Compound, Space group, System, Functional, Lattice parameter a [Å], Lattice constant c [Å], Mass density [g cm⁻³], Mean NN distance [Å]
Na6CrS4, P6_3mc, non-spin-polarized, r2SCAN meta-GGA, 8.873, 6.842, 2.265, 2.570